Calculated properties

BiSe2Tl [R-3m] | r²SCAN | high-frequency dielectric constant ε∞ 15.71 | min ω_opt(Γ) 40 cm^-1 | maximum zone-center phonon frequency with LO-TO splitting 159 cm^-1
KMgP [P4/nmm] | HSE06 | computed smallest direct gap 2.54 eV | mass per unit volume 2.10 g cm⁻³ | energy above the convex hull of competing phases -164 meV atom⁻¹